{"compound": "V_O + F near the interface of a-Al2O3 on bixbyite In2O3(001)", "system": "at a depth of 4.7 Å from interface 1 in bixbyite In2O3", "method": "HSE06", "remark": "one site in one model; not checked against measurements", "binding energy (positive if bound) relative to interstitial F 7.2 Å into the bixbyite In2O3 (Fermi level at the VBM of bixbyite In2O3) [eV]": 0.43, "binding energy (positive if bound) relative to interstitial F 7.2 Å into the bixbyite In2O3 (Fermi level at mid-gap of bixbyite In2O3) [eV]": 3.04, "binding energy (positive if bound) relative to interstitial F 7.2 Å into the bixbyite In2O3 (Fermi level at the CBM of bixbyite In2O3) [eV]": 3.30}